{"compound": "O interstitial near the amorphous Al₂O₃/bixbyite In₂O₃(001) interface", "system": "0.0 Å into the amorphous Al2O3 from interface 2, bonded to 1 Al + 1 In + 1 O at charge +2, bonded to 4 In at charge -2", "method": "TASK", "remark": "one site in one model; a metastable level in HSE06; the glass itself may hold the carrier; the same calculation in HSE06 missed its lab check", "transition level above valence band of bixbyite In2O3 (+1/0) [eV]": 0.72}